Computed values

Formula; Symmetry; System; Functional; Remark; Result
SbGa₂AlN₄; Pm; -; DFT-LDA; -; V/N 12.2 Å³ per atom
yttrium gallium nitride YGa₃N₄; Cmmm; -; MACE-MPA-0 (machine-learned potential); -; E_form -0.40 eV atom⁻¹
magnesium lanthanum titanium oxide MgLa₂TiO₆; R-3; in the unit cell of MgLa₂WO₆; GGA-PBE; -; "average nearest-neighbor distance ⟨d_NN⟩ 2.091 angstrom; average nearest-neighbor distance at the 6-coordinate Ti site 1.987 angstrom"
BiSbSe2I2; Pmn21; -; PBE+D3(BJ); -; E_form -0.53 eV atom⁻¹
strontium hafnium zirconium oxide Sr₂HfZrO₆; P4/mbm; -; GGA-PBEsol; doubtful: it includes the strain energy of another functional's geometry; energy relative to the I4/m ordering 0.124 meV per atom
Pb₂ZrTiO₆ (PZT 50/50); P4/mmm; -; LAK; -; V/N 13.8 Å³ per atom
vanadium nickel silicide VNiSi; F-43m; -; DFT-LDA; -; "density of electronic states g(E) within roughly 0.2 eV on either side of the Fermi level 1.392 states/eV per atom; mean Fermi velocity ⟨v_F⟩ 1.453 10⁵ m/s; spin polarization around the Fermi energy 70.62 %; largest local spin magnetic moment μ_spin 0.616 μB"
rutile manganese(II) fluoride; -; +2.4% equibiaxial strain in (001); GGA-PBEsol; "not the ground state; doubtful"; min. optical phonon freq. at Γ (imag. as negative) 71.06 1/cm